Computed values

formula & symmetry & functional & tuned share of exact exchange at short range [%] & spread of the Wannier function that it's tuned on [Å²] \\
\hline
wolframite-type ScTaO4 & P2/c & an optimally tuned hybrid (PBE-based) & 25.3 & 1.07 \\
chalcopyrite ZnSnP2 & I-42d & an optimally tuned hybrid (PBE-based) & 21.5 & 3.05 \\